Task: estimate the DFT (LDA) result for tetragonal ZrO2:Y,Nb (P42/nmc, 3.12% Y and 3.12% Nb relative to all cations) (no applied stress, one SQS realization with cell contents Zr30YNbO64) (remark: not checked against measurements).
Answer: smallest of the three pseudocubic lattice parameters 5.035 Å, intermediate edge length of the pseudocubic cell 5.041 Å and largest pseudocubic lattice parameter 5.112 Å

Q: What does DFT-PBEsol give for monoclinic (P21/c) HfO2 with Al on 12.5% of the cation sites, Ce on 6.25% of the cation sites and compensating vacancies on 3.12% of the O sites (stress-free, one quasi-random Hf26Al4Ce2O62 cell) (remark: not checked against measurements)?
A: The smallest of the three pseudocubic lattice parameters is 5.085 Å, the intermediate edge length of the pseudocubic cell is 5.125 Å and the largest pseudocubic lattice parameter is 5.280 Å.

Task: estimate the DFT-PBEsol result for tetragonal ZrO2:Al,W (P42/nmc, 12.5% Al and 6.25% W relative to all cations) (no applied stress, one SQS realization with cell contents Zr26Al4W2O64) (remark: not checked against measurements; the tetragonal cell is distorted, and is tetragonal only on average).
Answer: smallest of the three pseudocubic lattice parameters 5.031 Å, intermediate edge length of the pseudocubic cell 5.046 Å and largest pseudocubic lattice parameter 5.207 Å

Task: estimate the DFT (LDA) result for HfO2 (T phase, P42/nmc symmetry) (in-plane lattice fixed to the polar phase's (001) plane at -3% biaxial strain, most stable orientation of this phase) (remark: not checked against measurements).
Answer: smallest of the three pseudocubic lattice parameters 4.828 Å, intermediate edge length of the pseudocubic cell 5.027 Å and largest pseudocubic lattice parameter 5.149 Å

Task: estimate the DFT (LDA) result for tetragonal (P42/nmc) Hf0.5Zr0.5O2 doped with 6.25 at.% C (cation basis) (no applied stress, one SQS realization with cell contents Hf15Zr15C2O64) (remark: not checked against measurements; the tetragonal cell is distorted, and is tetragonal only on average).
Answer: smallest of the three pseudocubic lattice parameters 5.036 Å, intermediate edge length of the pseudocubic cell 5.039 Å and largest pseudocubic lattice parameter 5.120 Å

Q: What does r2SCAN+rVV10 give for Al-doped monoclinic Hf0.5Zr0.5O2 (P21/c) with Al on 18.8% of cation sites and charge-compensating vacancies on 4.69% of O sites (no applied stress, one SQS realization with cell contents Hf13Zr13Al6O61) (remark: not checked against measurements)?
A: The smallest of the three pseudocubic lattice parameters is 5.036 Å, the intermediate edge length of the pseudocubic cell is 5.124 Å and the largest pseudocubic lattice parameter is 5.204 Å.

Q: What does r2SCAN+rVV10 give for the P21/c monoclinic phase of HfO2 with La dopants on 12.5% of cation sites and Mo co-dopants on 6.25% (no applied stress, one SQS realization with cell contents Hf26La4Mo2O64) (remark: not checked against measurements; the monoclinic phase is strongly distorted)?
A: The smallest of the three pseudocubic lattice parameters is 5.133 Å, the intermediate edge length of the pseudocubic cell is 5.191 Å and the largest pseudocubic lattice parameter is 5.467 Å.

Q: What does DFT-HSE06 give for Nd-doped monoclinic ZrO2 (P21/c) with Nd on 6.25% of cation sites and charge-compensating vacancies on 1.56% of O sites (no applied stress, one SQS realization with cell contents Zr30Nd2O63) (remark: not checked against measurements)?
A: The smallest of the three pseudocubic lattice parameters is 5.176 Å, the intermediate edge length of the pseudocubic cell is 5.231 Å and the largest pseudocubic lattice parameter is 5.344 Å.

Q: What does DFT-r2SCAN give for t-HfO2:Sr (P42/nmc) with 3.12% Sr on the cation sublattice and 1.56% charge-compensating V_O on the O sublattice (lattice-matched to the polar phase's (001) plane under -3% biaxial strain, own minimum-energy orientation, cation disorder from a single Hf31SrO63 SQS) (remark: not checked against measurements; the tetragonal cell is distorted, and is tetragonal only on average)?
A: The smallest of the three pseudocubic lattice parameters is 4.884 Å, the intermediate edge length of the pseudocubic cell is 5.101 Å and the largest pseudocubic lattice parameter is 5.272 Å.

Q: What does DFT (LDA) give for monoclinic (P21/c) Hf0.5Zr0.5O2 with Ti on 6.25% of the cation sites (clamped to the polar phase's (001) plane at +3% biaxial strain, in its own lowest orientation, one quasi-random Hf15Zr15Ti2O64 cell) (remark: not checked against measurements)?
A: The smallest of the three pseudocubic lattice parameters is 5.031 Å, the intermediate edge length of the pseudocubic cell is 5.125 Å and the largest pseudocubic lattice parameter is 5.341 Å.

Task: estimate the r2SCAN+rVV10 result for antipolar orthorhombic (Pbca) Hf0.5Zr0.5O2 doped with 6.25 cat.% Al, charge-compensated by oxygen vacancies on 1.56% of the O sites (lattice-matched to the polar phase's (001) plane under -3% biaxial strain, own minimum-energy orientation, cation disorder from a single Hf15Zr15Al2O63 SQS) (remark: not checked against measurements).
Answer: smallest of the three pseudocubic lattice parameters 4.868 Å, intermediate edge length of the pseudocubic cell 5.083 Å and largest pseudocubic lattice parameter 5.258 Å

Q: What does DFT-PBEsol give for m-phase HfO2 (P21/c) with a cerium content of 6.25% of all cations (lattice-matched to the polar phase's (111) plane under -2% biaxial strain, own minimum-energy orientation, cation disorder from a single Hf30Ce2O64 SQS) (remark: not checked against measurements; the monoclinic phase is strongly distorted)?
A: The smallest of the three pseudocubic lattice parameters is 5.039 Å, the intermediate edge length of the pseudocubic cell is 5.161 Å and the largest pseudocubic lattice parameter is 5.354 Å.